Compound, Space group, Case, Method, Remark, Result
"hydroxylated α-cristobalite SiO2(101) (single silanols, 4.9 OH/nm²)", -, "reaction O-GaMe2* + H → O-GaMe(CH2)* + H2 (hydrogen abstraction by a radical; following O-H* + GaMe3 → O-GaMe2* + CH4; the grafted Ga is bonded to one O and one OH of the surface), 1.63 nm² cell", HSE06-D3(BJ)//r2SCAN+rVV10, not checked against measurements; no other adsorption site was searched, adsorption energy E_ads of the reactant (negative = exothermic) 0.00 eV
gas-phase electron-impact dissociative ionization MoO2Cl2 + e⁻ → O⁺ + MoOCl2 + 2e⁻, -, -, B2GP-PLYP-D3(BJ)//ωB97X-D3(BJ), not checked against measurements, reaction threshold energy from thermochemistry at 0 K 20.06 eV
PH⁻ + SiH3⁺ ion-pair channel of gas-phase PH(SiH3) under electron impact, -, -, CCSD(T)//ωB97X-D3(BJ), not checked against measurements, reaction threshold energy from thermochemistry at 0 K 9.90 eV
a-Si3N4, -, "reaction Si-N + HF → Si-F + H-N of one molecule with one Si-N bond, lowest found in a search over such bonds", r2SCAN on r2SCAN+rVV10 geometries, "barely checked against measurements; a learned potential made the glass; probably about 0.2 eV too low, to judge by coupled cluster on molecules; the molecule may have easier ways to react; the attacked bond doesn't fully break", transition-state energy relative to the gas-phase molecule and pristine glass -0.13 eV
Hf-doped stepped Ir(211) (one dopant atom on the Ir site 4.6 Å below the surface), -, -, rev-vdW-DF2, this method missed its lab check on pure metals, "E_sub (Hf replacing Ir, solid Hf and Ir as references) -2.26 eV"
clean (100)-oriented TiN surface, -, "reaction Mo(cht)(CO)3 → C10H7MoO3* + H* (by C-H scission, on the surface's metal atoms; Mo(cht)(CO)3 = tricarbonyl(cycloheptatriene)molybdenum) at a full inhibitor layer of butanethiol (bound by BuSH → C4H9S* + ½ H2; 5.6 per nm²), 1.78 nm² cell", optB88-vdW//r2SCAN+rVV10, "not checked against measurements; from a constrained structure, not a true saddle; other bonds change too; the inhibitors move aside, over an unknown barrier; the reference layer relaxed to a lower form", "transition-state energy referenced to the reactants at infinite separation 6.60 eV; ΔETS = ETS(with inhibitor) − ETS(without inhibitor), best site on each surface 7.05 eV"
bare (001) face of TiSi2 in the C54 structure (Strukturbericht notation), -, "reaction Ru(tmm)(CO)3 → Ru(tmm)(CO)2* + CO* (Ru(tmm)(CO)3 = tricarbonyl(trimethylenemethane)ruthenium) at a full inhibitor layer of butanethiol (bound by BuSH → C4H9S* + H*; 5.1 per nm²), 1.57 nm² cell, gas at 10 Pa", transition-state theory on r2SCAN+rVV10, "not checked against measurements; a surface atom is drawn up, over an unknown barrier; from a constrained structure, not a true saddle; other bonds change too; the slab has a lower form; with estimated vibrations", "log10 of the prefactor of the reaction from the adsorbed state in s⁻¹ at 250 °C 11.4; log10 of the surface reaction rate constant relative to the adsorbed state, k in s⁻¹, T = 250 °C -26.2"
amorphous HfAl2O5, -, "reaction Al-O + HF → Al-F + H-O of one molecule with one Al-O bond, at one 1.82 Å bond picked as typical, with the attacked Al bonded to 5 O, and the leaving O to 3 Al at angles of 98° and 132° to the bond, in the product", r2SCAN+rVV10, a learned potential made the glass; other bonds change too; the molecule splits at another bond first; the attacked bond doesn't fully break, distance between the attacked Al and the leaving O 2.00 Å; internuclear distance r between the attacked aluminum and the fluorine of the attacking molecule 1.79 Å; distance of the transferred hydrogen atom from the molecule's fluorine atom 2.90 Å; internuclear distance r from the migrating H to the leaving-group O 0.98 Å
non-crystalline TiO2 with 4.1 surface OH groups per square nanometer, -, "reaction MoCl5 → MoCl4* + Cl* at a full inhibitor layer of (dimethylamino)trimethylsilane (bound by SiMe3(NMe2) + H* → SiC3H9* + C2H7N; 3.4 per nm²), less one molecule per cell,, 1.46 nm² cell, gas at 10 Pa", transition-state theory on r2SCAN+rVV10, "not checked against measurements; from a constrained structure, not a true saddle; one patch of a glass that a learned potential made; with estimated vibrations", "log10 of the prefactor of the reaction from the adsorbed state in s⁻¹ at 400 °C 13.2; log10 of the surface reaction rate constant relative to the adsorbed state, k in s⁻¹, T = 400 °C 11.1"
Si-I, -, "substitutional Cl (ClSi), charge +2, spin 1/2, about C2v symmetry, nucleus: Si with 3 Si at 2.33 to 2.35 Å and 1 Cl at 2.47 Å, 4.42 Å from the atom with the most spin, mean of 2 alike", PBEsol on HSE06 geometries, another electronic state than HSE06's, N↑ − N↓ in the atom's Voronoi cell 0.039 electrons
dissociation of adsorbed CH3CH(CH3)NCHCHNC(CH2)CH3 into adsorbed CH3CH(CH3)NCHCHNC(CH)CH3 and H on the Al/Ni-terminated NiAl(110) surface, -, -, rev-vdW-DF2, this method missed its lab check, activation energy (Ea) relative to the adsorbed reactant state 0.55 eV; transition-state energy relative to the gas-phase reactant -1.98 eV
N dangling bond (backed by three Ga) with S in place of the N near the interface of SiO2 on the polar faces of GaN, -, "1.0 Å into the GaN from interface 2, the N face, (000-1), of GaN against SiO2", DFT-r2SCAN, one site in one model; shallow levels aren't counted, sole stable charge state within the GaN band gap 0.00 e
bare Co(0001) slab, -, "reaction Ru(dmbd)(CO)3 → Ru(CO)3* + dmbd* (Ru(dmbd)(CO)3 = tricarbonyl(2,3-dimethylbutadiene)ruthenium), 0.84 nm² cell", optB88-vdW//r2SCAN+rVV10, not checked against measurements, reaction energy from the separated reactants to the adsorbed products -2.57 eV
amorphous InGaZnO4, -, "O atom (bonded to 1 In, 2 Ga and 1 Zn at 1.87 to 2.19 Å), defect-free, quenched sample 6", LAK on r2SCAN geometries, "such values missed their lab check; a learned potential made the glass; the sign means little, as η is near 1", ¹⁷O quadrupolar coupling constant C_Q 2.00 MHz
rhombohedral YOF, -, As-on-F substitution (AsF), r2SCAN with HSE06 band edges, the host's gap may be too narrow, (2+/+) CTL above the VBM 3.02 eV; (2+/+) CTL below the CBM 3.62 eV; (+/0) CTL above the VBM 3.47 eV; (+/0) CTL below the CBM 3.17 eV; (0/-) CTL above the VBM 3.91 eV; (0/-) CTL below the CBM 2.73 eV
(001)-cut slab of alpha-PbO2-type GeO2 (Pbcn) with 5 cationic layers and vacuum on both sides, -, "indexed on a 4.3 × 5.3 × 4.8 Å cell, bare", r2SCAN+rVV10, not checked against measurements, cation Bader charge averaged over cation layer 1 on both sides (layer 1 = outermost) 2.46 e; cation Bader charge averaged over cation layer 2 on both sides (layer 1 = outermost) 2.58 e; cation Bader charge averaged over cation layer 3 on both sides (layer 1 = outermost) 2.58 e
bare Ru(0001) slab, -, "reaction Ru(tmm)(CO)3 → Ru(tmm)(CO)2* + CO* (Ru(tmm)(CO)3 = tricarbonyl(trimethylenemethane)ruthenium) at a full inhibitor layer of 3-hexyne (bound by hexyne → C6H9* + ½ H2; 3.2 per nm²), 1.57 nm² cell, gas at 10 Pa", transition-state theory on r2SCAN+rVV10, not checked against measurements; with estimated vibrations, "log10 of the prefactor of the reaction from the adsorbed state in s⁻¹ at 250 °C 12.5; log10 of the surface reaction rate constant relative to the adsorbed state, k in s⁻¹, T = 250 °C -5.9"
tetragonal (P42/nmc) Hf0.25Zr0.75O2 with Ba on 6.25% of the cation sites and compensating vacancies on 3.12% of the O sites, -, "stress-free, one quasi-random Zr23Hf7Ba2O62 cell", r2SCAN+rVV10, "not checked against measurements; the tetragonal cell is distorted, and is tetragonal only on average", direction-averaged optical permittivity 4.94
cubic Y2O3, -, Ta at an interstitial site (Ta_i), DFT-HSE06, "a lower state may be missing; spin-orbit coupling matters here, and is left out; less sure for a partly filled d or f shell; the host's gap may be too narrow; this method missed its lab check", (3+/2+) CTL above the VBM 3.24 eV; (3+/2+) CTL below the CBM 2.42 eV; (2+/+) CTL above the VBM 4.29 eV; (2+/+) CTL below the CBM 1.36 eV; (+/0) CTL above the VBM 4.63 eV; (+/0) CTL below the CBM 1.03 eV
rocksalt MgO with 1 Mg replaced by Be in a supercell of 16 formula units, -, "(111) film at -2% biaxial strain, space group Cm, pseudocubic axes a ≤ b ≤ c, single domain at 0 K and fixed strain", r2SCAN+rVV10 with PBEsol's Born charges and ε∞, "not checked against measurements; r2SCAN+rVV10 missed a lab check of how strain shifts anatase's soft mode; r2SCAN+rVV10 misses the rise in permittivity seen in real (Be,Mg)O films", out-of-plane polarization change ΔP⊥ under a field of 1 MV/cm applied in the softer sense 0.79 μC/cm2; stored energy density at an out-of-plane field of 1 MV/cm in the softer direction 0.40 J/cm³
La2Rh2In, P4/mbm, r2SCAN structure, LAK, -, "a-axis ρ₀λ figure of merit in the constant-mean-free-path approximation 31.2 ×10⁻¹⁶ Ω m²; (ρ₀λ)_c, constant mean free path 15.4 ×10⁻¹⁶ Ω m²; ρ×λ figure of merit (constant mean free path, from the isotropic average of the conductivity tensor) 23.3 ×10⁻¹⁶ Ω m²"
"GaN(10-10), with one F on each top Ga and one H on each top N", -, "etch step *NH + HBr(g) → Br (on 1 Ga) + *NH-H (HBr splitting its H-Br bond), 0.99 nm² cell", HSE06-D3(BJ)//r2SCAN+rVV10, -, "calculated energy gap Eg of the thin slab with its surface states prior to the reaction 3.85 eV; E_HOMO (slab, before reaction, vs. vacuum) -8.71 eV; lowest unoccupied orbital energy of the initial slab on the absolute vacuum scale -4.86 eV; calculated band gap of the thin slab at the transition state, including surface states 3.75 eV; calculated Eg of the thin slab with adsorbed products, surface states included 3.85 eV"
MoO(CH3)Cl2(a) → MoOCl2(a) + CH3(a) on the molybdenum (110) surface, -, -, harmonic transition-state theory on rev-vdW-DF2, "this method missed its lab check on barriers; a bond is so stretched that an adsorbate may be little more than its pieces; the barrier may be far too high, as the path may not begin at the reactant's lowest pose; further bonds break past the saddle", decadic logarithm of the forward rate coefficient in s⁻¹ at 200 °C 9.1; decadic logarithm of the forward rate coefficient in s⁻¹ at 300 °C 9.7; decadic logarithm of the forward rate coefficient in s⁻¹ at 400 °C 10.1
copper interstitial in amorphous Y2Si2O7, -, "charge +2, Fermi level at mid-gap, mean over cells' lowest sites", DD-PBE0 on r2SCAN geometries, not checked against measurements; a learned potential made the glass; the glass settled further in some cells, incorporation energy relative to an isolated Cu atom -1.99 eV